GGA-PBE gives K2TaNbO6 (Pmm2) (+1.2% shear strain between [001] and [100]) (remark: doubtful: the cells may differ in a second way, such as a distortion that only some of them made, so their differences needn't come from the stated change) a hole mass (harmonic mean over directions) of 1.545 m_e, an energy relative to the unstrained cell of -0.306 meV/atom and a shear stress of 0.852 GPa.

GFN1-xTB (tight binding) predicts that Al$_{2}$AsP (R3m) has an elastic constant C44 of 29.43 GPa, a Poisson's ratio (Hill average) of 0.290, a Vickers hardness (empirical estimate) of 5.072 GPa, a longitudinal speed of sound in a polycrystal of 6.057 km/s, a transverse speed of sound in a polycrystal of 3.295 km/s and an elastic Debye temperature of 393.9 K.